At the DFT (r2SCAN) level, a Zn atom (bonded to 4 O; to 3 O without the defect; 3.40 Å from the defect) at interstitial H (charge -1; as H on metal; nearest metals Zn at 1.7 Å, Zn at 1.7 Å, Zn at 1.7 Å, Zn at 3.3 Å and Zn at 3.4 Å) in a-In-Zn-O (cation ratio In:Zn = 1:5) (remark: not checked against measurements; a learned potential made the glass; usually not the lowest form at this charge; without the cell's charged background, about 0.2 eV higher per unit of positive charge; with the core hole its sign may differ) shows an initial-state Zn 1s binding-energy shift (relative to its element's mean in the defect-free film) of -0.07 eV and an initial-state Zn 1s binding-energy shift (relative to the same atom without the defect) of -0.96 eV.